Within DFT (r2SCAN), Sr5Cu2O8 (space group I4/mmm) is found to have a m$_e$* (DOS) of 1.0 m_e, a N$_C$ (300 K) of 2.5e+19 per cm³, an energy separation to the next conduction band of 1.03 eV, a hole mass of 1.4 m_e, a m$_h$* (DOS) of 2.0 m_e and an effective valence band density of states (300 K) of 7e+19 per cm³.
K2MoO3(SeO3) (space group P21/c) was studied in r2SCAN shifted to the HSE06 gap, where its long-wavelength index of refraction equals 1.85, its ε$_{inf}$ equals 3.41, its refractive index at 589 nm equals 1.89, its long-wavelength Δn equals 0.144, its Δn(589 nm) equals 0.159 and its Abbe number equals 28.
Ca$_8$Bi$_5$As (space group I-4) was studied in r2SCAN+rVV10, where its density of states at the Fermi energy including spin-orbit interaction equals 0.35 per eV per atom.
LiNi$_4$Al$_3$ (space group P4/mmm) was studied in DFT (r2SCAN), where its volume per atom equals 11.5 A^3/atom.